According to MS0, Sn2HfSe6 (P-3m1, #164) has a calculated largest energy gap near the Fermi level of 0.809 eV and a calculated energy gap between occupied and unoccupied states of 0.809 eV.